Computed values

Compound & Space group & System & Method & Remark & CBM effective mass [m_0] & experimental value \\
\hline
hexagonal chromium disilicide & - & under uniaxial strain of -1.2% in the [0001] direction & GGA-PBEsol & - & 0.81 & unstrained CrSi2 (C40, P6222): electron mass 12 m_e (density-of-states) \\
lonsdaleite (C) & P63/mmc & at 2 GPa & PBEsol+D3 & - & 0.37 & C (diamond, Fd-3m) at ambient pressure: electron mass 0.386 m_e (single crystal, conductivity, time-resolved cyclotron resonance) \\
GaB$_3$N$_2$P$_2$ & P3m1, trigonal & - & DFT-LDA & - & 0.33 & - \\
Sn$_2$GaTaO$_6$ & P4/mmm, tetragonal & - & mBJ & doubtful & 0.54 & - \\
Mg$_2$GeO$_2$Se$_2$ & Cm, monoclinic & -4.5% axial strain along [010] at fixed cross-section & vdW-DF-C09 & - & 0.27 & - \\
HfTiO4 & Pmc21 & -1.5% biaxial strain in the (100) plane & r²SCAN & - & 1.54 & - \\
Mg$_2$Cd$_6$S$_3$Se$_5$ & Cm, monoclinic & biaxial ε$_∥$ = -2%, (001) plane & r²SCAN & - & 0.15 & - \\
Cs$_2$Sn$_2$Cl$_3$Br$_3$ & P4mm, tetragonal & +1.6% equibiaxial strain in (110), other strain components zero & GGA-PBEsol & - & 0.36 & - \\
PbSnO$_2$ & P4mm, tetragonal & under uniaxial strain of +1.5% in the [110] direction & DFT-LDA & - & 0.24 & - \\
GeSn$_2$N$_4$ & Pm, monoclinic & - & GGA-PBEsol & - & 0.14 & - \\
Zn$_2$HfSnO$_6$ & R3, rhombohedral & pressure: 4 GPa & GLLB-SC & - & 0.35 & - \\
Ga$_2$AlPAs$_2$ & I$\bar{4}$m2, tetragonal & biaxial ε$_∥$ = -3.6%, (100) plane & DFT-LDA & - & 0.33 & - \\
ScInGa2O6 & R3 & -0.5% biaxial strain in the (0001) plane & DFT-LDA & - & 0.31 & - \\
Hf$_3$SnO$_8$ & P2/m, monoclinic & pressure: 3 GPa & WC & - & 0.58 & - \\
sodium disilicate & Ccc2, orthorhombic & - & GLLB-SC & - & 0.57 & - \\
Pb$_2$ZrSnO$_6$ & Cm, monoclinic & - & r²SCAN & - & 0.35 & - \\